Simulation summary

compound	system	method	remark	result
InGaZnO4 (amorphous, quench rate = 270 K/ps)	O atom (neighbours Ga at 1.84 Å (which has 4 O), Ga at 1.91 Å (5 O), Zn at 2.02 Å (5 O)), pristine structure from quench run 5, 1 eV line broadening, absolute energy scale set by the measured peak of ZnO	r2SCAN with a full core hole	such values missed their lab check; a learned potential made the glass	O K-edge onset energy (σ = 0.25 Mb) 532.21 eV; center of gravity of the O K-edge absorption from 528 to 548 eV 538.96 eV; O K-edge XANES peak energy (peak 1 of 3) 534.3 eV; O K-edge absorption peak energy (2nd of 3 peaks) 537.9 eV; energy of the 3rd of 3 absorption maxima at the oxygen K edge 545.5 eV
amorphous phase of In-Ga-Zn-O with 1:2:1 cation stoichiometry	O atom (neighbours Ga at 1.84 Å (which has 5 O), Ga at 1.86 Å (5 O), Zn at 2.08 Å (5 O), Zn at 2.09 Å (4 O)), pristine structure from quench run 5, 1 eV line broadening, absolute energy scale set by the measured peak of ZnO	r2SCAN with a full core hole	such values missed their lab check; a learned potential made the glass	O K-edge onset energy (σ = 0.25 Mb) 532.55 eV; center of gravity of the O K-edge absorption from 528 to 548 eV 539.32 eV; O K-edge XANES peak energy (peak 1 of 2) 535.2 eV; O K-edge absorption peak energy (2nd of 2 peaks) 539.6 eV
amorphous phase of In-Ga-Zn-O with 2:3:1 cation stoichiometry	O atom (neighbours Ga at 1.84 Å (which has 5 O), Ga at 1.85 Å (4 O), In at 2.07 Å (6 O)), pristine structure from quench run 6, 1 eV line broadening, absolute energy scale set by the measured peak of ZnO	r2SCAN with a full core hole	such values missed their lab check; a learned potential made the glass	O K-edge onset energy (σ = 0.25 Mb) 532.46 eV; center of gravity of the O K-edge absorption from 528 to 548 eV 538.76 eV; O K-edge XANES peak energy (peak 1 of 4) 534.5 eV; O K-edge absorption peak energy (2nd of 4 peaks) 536.0 eV; energy of the 3rd of 4 absorption maxima at the oxygen K edge 538.3 eV; O K-edge XAS peak position (4th of 4 peaks) 540.7 eV
amorphous ternary oxide containing indium and gallium in a mole ratio of 1 to 5	O atom (neighbours Ga at 1.85 Å (which has 4 O), Ga at 1.90 Å (5 O), In at 2.10 Å (6 O); 2.37 Å from the defect) at an O vacancy (charge +2; the missing O was bonded to 1 In and 2 Ga; nearest metals In at 2.3 Å, Ga at 2.5 Å, Ga at 2.9 Å, Ga at 3.1 Å and Ga at 3.3 Å), spectrum broadened by 1 eV, photon energies calibrated using the experimental ZnO peak	r2SCAN with a full core hole	such values missed their lab check; a learned potential made the glass; includes a lasting rearrangement of the glass	O K-edge onset energy (σ = 0.25 Mb) 532.11 eV; center of gravity of the O K-edge absorption from 528 to 548 eV 539.01 eV; O K-edge XANES peak energy (peak 1 of 5) 533.6 eV; O K-edge absorption peak energy (2nd of 5 peaks) 535.1 eV; energy of the 3rd of 5 absorption maxima at the oxygen K edge 537.4 eV; O K-edge XAS peak position (4th of 5 peaks) 541.1 eV
amorphous phase of In-Ga-Zn-O with 10:1:1 cation stoichiometry	O atom (neighbours In at 2.05 Å (which has 4 O), Zn at 2.08 Å (5 O), In at 2.20 Å (6 O), In at 2.26 Å (6 O); 1.77 Å from the defect) at an O vacancy (charge +2; the missing O was bonded to 4 In; nearest metals In at 2.0 Å, In at 2.2 Å, In at 2.3 Å, In at 2.3 Å and Ga at 3.4 Å), spectrum broadened by 1 eV, photon energies calibrated using the experimental ZnO peak	r2SCAN with a full core hole	such values missed their lab check; a learned potential made the glass	O K-edge onset energy (σ = 0.25 Mb) 531.35 eV; center of gravity of the O K-edge absorption from 528 to 548 eV 538.26 eV; O K-edge XANES peak energy (peak 1 of 4) 533.8 eV; O K-edge absorption peak energy (2nd of 4 peaks) 537.7 eV; energy of the 3rd of 4 absorption maxima at the oxygen K edge 544.0 eV; O K-edge XAS peak position (4th of 4 peaks) 547.3 eV
amorphous In-Ga-Zn oxide (In:Ga:Zn = 1:1:4)	O atom (neighbours Zn at 1.94 Å (which has 4 O), Zn at 2.02 Å (4 O), Zn at 2.13 Å (3 O), In at 2.15 Å (5 O); 2.59 Å from the defect) at an O vacancy (charge 0; the missing O was bonded to 1 In and 3 Zn; nearest metals Zn at 1.5 Å, Zn at 1.6 Å, Zn at 1.6 Å, In at 2.4 Å and Zn at 3.6 Å), 1 eV broadening, energy scale calibrated to ZnO's measured peak	r2SCAN with a full core hole	such values missed their lab check; a learned potential made the glass	O K-edge onset energy (σ = 0.25 Mb) 531.84 eV; center of gravity of the O K-edge absorption from 528 to 548 eV 538.47 eV; O K-edge XANES peak energy (peak 1 of 2) 534.4 eV; O K-edge absorption peak energy (2nd of 2 peaks) 542.3 eV
amorphous ternary oxide containing indium and gallium in a mole ratio of 1 to 2	O atom (of a hydroxyl; neighbours Ga at 1.85 Å (which has 4 O), In at 2.15 Å (6 O); H at 0.974 Å; 0.97 Å from the defect) at interstitial H (charge +1; as a hydroxyl; nearest metals Ga at 2.4 Å, In at 2.6 Å, In at 2.7 Å, In at 3.0 Å and Ga at 3.1 Å), spectrum broadened by 1 eV, photon energies calibrated using the experimental ZnO peak	r2SCAN with a full core hole	such values missed their lab check; a learned potential made the glass	O K-edge onset energy (σ = 0.25 Mb) 534.01 eV; center of gravity of the O K-edge absorption from 528 to 548 eV 539.50 eV; position of the only O K-edge absorption peak 537.8 eV
amorphous phase of In-Ga-Zn-O with 4:2:3 cation stoichiometry	O atom (neighbours Ga at 1.86 Å (which has 4 O), Zn at 1.99 Å (4 O), In at 2.12 Å (6 O), Zn at 2.13 Å (4 O)), pristine structure from quench run 6, 1 eV line broadening, absolute energy scale set by the measured peak of ZnO	r2SCAN with half a core hole	such values missed their lab check; a learned potential made the glass	O K-edge onset energy (σ = 0.25 Mb) 532.62 eV; center of gravity of the O K-edge absorption from 528 to 548 eV 538.76 eV; O K-edge XANES peak energy (peak 1 of 2) 538.0 eV; O K-edge absorption peak energy (2nd of 2 peaks) 542.8 eV
am-In2O3	O atom (neighbours In at 2.15 Å (which has 5 O), In at 2.16 Å (6 O), In at 2.18 Å (6 O), In at 2.42 Å (5 O); 2.75 Å from the defect) at an O vacancy (charge 0; the missing O was bonded to 4 In; nearest metals In at 1.8 Å, In at 1.9 Å, In at 2.2 Å, In at 2.9 Å and In at 3.5 Å), spectrum broadened by 1 eV, photon energies calibrated using the experimental ZnO peak	r2SCAN with a full core hole	such values missed their lab check; a learned potential made the glass; it may ionize in a larger cell	O K-edge onset energy (σ = 0.25 Mb) 531.34 eV; center of gravity of the O K-edge absorption from 528 to 548 eV 538.16 eV; O K-edge XANES peak energy (peak 1 of 3) 533.1 eV; O K-edge absorption peak energy (2nd of 3 peaks) 538.7 eV; energy of the 3rd of 3 absorption maxima at the oxygen K edge 543.7 eV
amorphous phase of In-Ga-Zn-O with 2:1:2 cation stoichiometry	O atom (neighbours Ga at 1.91 Å (which has 5 O), Zn at 1.97 Å (4 O), Zn at 2.01 Å (5 O), Zn at 2.06 Å (4 O)), pristine structure from quench run 5, 1 eV line broadening, absolute energy scale set by the measured peak of ZnO	LAK with a full core hole on r2SCAN geometries	such values missed their lab check; a learned potential made the glass	O K-edge onset energy (σ = 0.25 Mb) 532.53 eV; center of gravity of the O K-edge absorption from 528 to 548 eV 538.85 eV; O K-edge XANES peak energy (peak 1 of 3) 534.3 eV; O K-edge absorption peak energy (2nd of 3 peaks) 539.8 eV; energy of the 3rd of 3 absorption maxima at the oxygen K edge 544.2 eV
amorphous phase of In-Ga-Zn-O with 1:3:6 cation stoichiometry	O atom (neighbours Ga at 1.82 Å (which has 4 O), Ga at 1.84 Å (4 O), Zn at 1.97 Å (4 O)), pristine structure from quench run 6, 1 eV line broadening, absolute energy scale set by the measured peak of ZnO	r2SCAN with half a core hole	such values missed their lab check; a learned potential made the glass	O K-edge onset energy (σ = 0.25 Mb) 532.92 eV; center of gravity of the O K-edge absorption from 528 to 548 eV 539.15 eV; O K-edge XANES peak energy (peak 1 of 2) 538.5 eV; O K-edge absorption peak energy (2nd of 2 peaks) 543.8 eV
amorphous phase of In-Ga-Zn-O with 5:1:6 cation stoichiometry	O atom (neighbours Ga at 1.84 Å (which has 5 O), Zn at 1.99 Å (5 O), Zn at 2.06 Å (5 O), In at 2.11 Å (5 O)), pristine structure from quench run 5, 1 eV line broadening, absolute energy scale set by the measured peak of ZnO	LAK with a full core hole on r2SCAN geometries	such values missed their lab check; a learned potential made the glass	O K-edge onset energy (σ = 0.25 Mb) 532.30 eV; center of gravity of the O K-edge absorption from 528 to 548 eV 538.96 eV; O K-edge XANES peak energy (peak 1 of 3) 535.7 eV; O K-edge absorption peak energy (2nd of 3 peaks) 540.5 eV; energy of the 3rd of 3 absorption maxima at the oxygen K edge 542.6 eV